crystal, symmetry, case, functional, result
intermetallic MgNi₄Ga₃, R3̄m, at 4 GPa, DFT (r2SCAN), lattice parameter a 4.074 Å; c-axis length 19.94 Å; mass per unit volume 8.142 g/cm3; ⟨dNN⟩ 2.435 Å; distance from gallium to the closest atom in its first coordination shell 2.378 Å; longest center-to-vertex distance in the Ga coordination polyhedron 2.925 Å
intermetallic W₄Mo₃, R3̄m, -1.2% biaxial strain in the (0001) plane, DFT (r2SCAN), lattice parameter a 4.418 Å; c-axis length 19.37 Å; mass per unit volume 15.57 g/cm3; ⟨dNN⟩ 2.711 Å; distance from molybdenum to the closest atom in its first coordination shell 2.710 Å; longest center-to-vertex distance in the Mo coordination polyhedron 2.770 Å